Formula	Case	Functional	Remark	Result
ordinary-density a-SiO₂ from a bond-switching model, with one extra W atom	charge 0, mean over cells	DFT (r2SCAN)	the glass is a bond-switching model	Bader charge of W (at the transition state of migration) 1.01 e; net spin moment (at the transition state of migration) 1 μB; distance from W to its nearest atom (at the transition state of migration) 1.81 Å; strain energy of the glass (at the transition state of migration) 11.32 eV
bare W(110)	surface W atom (bonded to H and 10 W, and to C and Pt of the adsorbate; 0.1 Å above the adsorbate-free surface's top heavy atom) beside intact adsorbed Pt(MeCp)Me3, coverage 0.88 per nm²	r²SCAN on r²SCAN+rVV10 geometries	partly dissociated, with a bond stretched by over 18%; at best metastable, as a reacted form is lower	Bader charge of W (ground state) 0.30 e; Bader charge of W (with the core hole, counting its charge) -0.30 e
monoclinic HfO₂(010) sandwiched between W(110) electrodes with 5.6 additional O atoms/nm²	W atom (bonded to 1 C at 2.03 Å, 1 O at 2.55 Å and 9 W at 2.65 to 3.19 Å; bonded to the added C; in the electrode's outer plane) at C on O's site (1.5 Å outside the electrode's outer plane) in a stack	DFT (r2SCAN)	one small model of the interface	Bader charge of W (ground state) 0.49 e